| compound | system | method | remark | Franck–Condon level for +1 → 0 above the valence band top of 4H-SiC [eV] | reorganization energy in the final charge state, q = +1 → 0 [eV] | Franck–Condon level for 0 → +1 above the valence band top of 4H-SiC [eV] | reorganization energy in the final charge state, q = 0 → +1 [eV] | ΔQ (+1/0) [amu^½ Å] |
|---|---|---|---|---|---|---|---|---|
| silicon substituted for carbon near the interface of SiO₂ with the (11̄00) face of 4H-SiC | on the 4H-SiC side, 1.9 Å from interface 1, site with 4 Si nearest neighbors | HSE06 | one site in one model; this method missed its lab check | 0.71 | 0.46 | -0.06 | 0.32 | 0.9 |